Np2PuScP4 [P2/m, No. 10] by r2SCAN meta-GGA => Pu magnetic moment 4.57 μB
Ba2Ni2Ge [R-3m, No. 166] by r2SCAN+rVV10 => Ba magnetic moment 0.06 μB, Ni magnetic moment 0.09 μB
ScIr2Al2 [P4/mbm] by r2SCAN meta-GGA => Sc magnetic moment 0.22 μB
Li4MnSi2O7 [Cc] by r2SCAN+U => Mn magnetic moment 4.04 μB
Na2Tl2IrO6 [C2/m] by r2SCAN meta-GGA => Ir magnetic moment 0.50 μB
LaScZn2 [P4/mmm] by r2SCAN meta-GGA => La magnetic moment 0.20 μB, Sc magnetic moment 0.06 μB
NiMn2S4 [Fd-3m, No. 227] by r2SCAN meta-GGA => Ni magnetic moment -1.00 μB, Mn magnetic moment 3.57 μB, S magnetic moment -0.12 μB
TiNb2Te4Se2 [R3m, No. 160] by r2SCAN+rVV10 => Ti magnetic moment -0.08 μB
SrNpVO6 [P312, No. 149] by r2SCAN+U => Np magnetic moment 1.20 μB, V magnetic moment 0.75 μB, O magnetic moment -0.07 μB
Li2Ba2RuO6 [C2/m] by r2SCAN meta-GGA => Ru magnetic moment 1.08 μB
Yb6NpO12 [R-3] by r2SCAN+U => Yb magnetic moment 0.91 μB, Np magnetic moment 1.06 μB
Ta4W3Cr [P4/mmm, No. 123] by r2SCAN meta-GGA => Cr magnetic moment 1.02 μB